First-principles data

Compound & Space group & Case & Functional & Result \\
\hline
CuGaSeS & I2$_1$2$_1$2$_1$ & bismuth substitutional on selenium (Bi$_{\mathrm{Se}}$) & r2SCAN, against HSE06's band edges & defect's acceptor level, above the valence-band top 1.28 eV; defect's deepest level, from the nearer band edge 0.54 eV \\
ordered CdSe$_{0.25}$S$_{0.75}$ & Pmn2$_1$ & copper substitutional on cadmium (Cu$_{\mathrm{Cd}}$) & r2SCAN+rVV10, against HSE06's band edges & defect's acceptor level, above the valence-band top 1.02 eV; defect's deepest level, from the nearer band edge 1.02 eV \\
9R-BaSiO$_3$ & - & interstitial silver atom (Ag$_{\mathrm{i}}$) & r2SCAN, against HSE06's band edges & defect's acceptor level, above the valence-band top 3.77 eV \\
Ag$_2$CdSiSe$_3$S & Cm & copper substitutional on cadmium (Cu$_{\mathrm{Cd}}$) & r2SCAN+rVV10, against HSE06's band edges & defect's acceptor level, above the valence-band top 0.62 eV; defect's deepest level, from the nearer band edge 0.62 eV \\
2H-WSe$_2$ & P6$_3$/mmc & vanadium substitutional on tungsten & r2SCAN+rVV10, against HSE06's band edges & defect's acceptor level, above the valence-band top 0.30 eV; defect's deepest level, from the nearer band edge 0.30 eV \\
Al4C2SeS & I-4 & Ca on Al's site & r2SCAN, against HSE06's band edges & defect's acceptor level, above the valence-band top 1.67 eV; defect's deepest level, from the nearer band edge 0.62 eV \\
RhSe2Cl7 & P21/c & K on Rh's site & r2SCAN+rVV10, against HSE06's band edges & defect's acceptor level, above the valence-band top 1.98 eV; defect's deepest level, from the nearer band edge 1.27 eV \\
BeP$_2$ & C2/c & germanium substitutional on phosphorus (Ge$_{\mathrm{P}}$) & r2SCAN, against HSE06's band edges & defect's acceptor level, above the valence-band top 0.87 eV; defect's deepest level, from the nearer band edge 0.68 eV \\